1. Cu2MnSiSe4 (I-42m): r2SCAN+rVV10 net spin moment 0.0 μB/atom
2. BaRh6Sb4 (I4mm): r2SCAN meta-GGA net spin moment 0.0 μB/atom
3. Cs2Rb3NaSe3 (Amm2): r2SCAN+rVV10 net spin moment 0.0 μB/atom
4. Ti3WC (Pm-3m): r2SCAN meta-GGA net spin moment 0.0 μB/atom